DFT results

- triclinic CuGa$_6$Sb$_7$Te$_8$Cl$_{24}$ (P-1): r²SCAN+rVV10 occupation n_3p per Cl atom 5.4, VBM-referenced center of mass of the occupied Cl 3p partial DOS -3.20 eV
- Pr2NiO4 (Cmce): r²SCAN+U m$_e$* 0.87 m₀
- PrZnGa (P63/mmc): DFT-r2SCAN ε$_2$^inter(3 eV) 13, ε$_2$^inter(5 eV) 11
- spinel Ni$_2$CoS$_4$: DFT-r2SCAN occupation n_3d per Ni atom 8.5, occupied Ni 3d band center relative to the Fermi level -2.74 eV, occupation n_3d per Co atom 7.6, occupied Co 3d band center relative to the Fermi level -2.56 eV, occupation n_3p per S atom 4.6, occupied S 3p band center relative to the Fermi level -4.07 eV
- rhombohedral C$_6$H$_9$AsO$_6$ (R3c): DFT-HSE06 calculated electronic band gap 6.31 eV
- Ba2AuGa7 (P-4m2): DFT-r2SCAN perceptual lightness L* 81, CIE 1976 a* coordinate 0.00, CIELAB yellow-blue coordinate b* 2, C*$_{ab}$ 2
- rhombohedral Ce$_3$Pr$_4$PmN$_8$ (R-3m): DFT-r2SCAN d$_{NN}$(Ce–N) 2.52 Å, d$_{NN}$(Pm–N) 2.55 Å, d$_{NN}$(Pr–N) 2.59 Å
- Tl2CdZnF6 (P4/mmm): DFT-r2SCAN principal component of the electric field gradient at the thallium site -0.54 ×10²¹ V/m², electric field gradient asymmetry η at the thallium nucleus 0.00, principal component of the electric field gradient at the cadmium site 8.19 ×10²¹ V/m², electric field gradient asymmetry η at the cadmium nucleus 0.00, principal component of the electric field gradient at the zinc site -6.06 ×10²¹ V/m², electric field gradient asymmetry η at the zinc nucleus 0.00